Calculated properties

* SiH3Cl on Ni-terminated δ-Ni2Si(100) (b < a < c setting) with 2.9 CH2CHCH2 nm⁻² preadsorbed, lateral cell area: 1.05 nm²: rev-vdW-DF2 (remark: the layer rearranges into a higher form than its reference, and a lower one may exist) net Bader charge on the adsorbate -0.14 e, work function change on adsorption 0.56 eV, highest harmonic wavenumber of the adsorbate 2130 cm-1
* MoCl5 adsorbed on bare GaN(10-10), coverage 1.01 per nm², intact: r²SCAN+rVV10 (remark: partly dissociated, with a bond stretched by over 18%; at best metastable, as a reacted form is lower in r2SCAN+rVV10) net Bader charge on the adsorbate -0.84 e, vacuum level shift on adsorption 0.97 eV, magnitude of the adsorbate's Hirshfeld spin moment 1.78 μB
* CH3OH adsorbed on Ru(10-15) precovered with 8.9 CO per nm², 1.35 nm² cell: rev-vdW-DF2 (remark: the search may have missed a lower arrangement of the layer) net Bader charge on the adsorbate 0.16 e, work function change on adsorption -0.62 eV, highest harmonic wavenumber of the adsorbate 3295 cm-1
* SiBr4 on Si-precovered (11.8 nm⁻²), Si-terminated Mo3Si(110), lateral cell area: 1.35 nm²: rev-vdW-DF2 net Bader charge on the adsorbate -0.02 e, work function change on adsorption -0.15 eV, highest harmonic wavenumber of the adsorbate 470 cm-1
* O3 adsorbed on fluorinated bixbyite In2O3(111), with 10.1 F per nm², coverage 0.56 per nm², intact: r²SCAN+rVV10 (remark: one of several forms of this termination) net Bader charge on the adsorbate -0.03 e, vacuum level shift on adsorption -0.23 eV
* Si2H6 on Rh(111) with 2.5 Me-amd nm⁻² preadsorbed, 1.57 nm² cell, Me-amd: N,N'-dimethylacetamidinate: rev-vdW-DF2 (remark: it may split as it lands) net Bader charge on the adsorbate 0.01 e, work function change on adsorption 0.04 eV, highest harmonic wavenumber of the adsorbate 2168 cm-1
* IrF6 adsorbed on Ir(211) precovered with 7.3 O per nm², 1.09 nm² cell: rev-vdW-DF2 (remark: the layer rearranges into a higher form than its reference, and a lower one may exist) net Bader charge on the adsorbate -0.97 e, work function change on adsorption 0.78 eV, highest harmonic wavenumber of the adsorbate 652 cm-1
* PH3 adsorbed on Ge(100)-(2×1), with one SH and one H on each dimer, and every SH on the same side of the row, coverage 0.78 per nm², intact: r²SCAN+rVV10 net Bader charge on the adsorbate 0.02 e, vacuum level shift on adsorption -0.17 eV